With WC, we obtain for CoCuSi<sub>2</sub> (space group Pmc2<sub>1</sub>) ((001) biaxial strain, ε = -1%) an electronic density of states near the Fermi level (within about 0.2 eV) of 0.295 states/eV per atom.
Calculations on ordered GaSb<sub>0.25</sub>As<sub>0.75</sub> (space group P-43m) with r²SCAN+D3(BJ) yield a mean atomic volume of 23.9 Å^3/atom.
With HSE06, we obtain for Ge<sub>2</sub>Ga<sub>2</sub>Te<sub>5</sub> (space group P-3m1) a theoretical E<sub>g</sub> of 0.00 eV.
With vdW-DF-cx, we obtain for YMgGe (space group Cmcm) (remark: doubtful: it includes the strain energy of another functional's geometry) an E<sub>f</sub> of -0.62 eV atom⁻¹.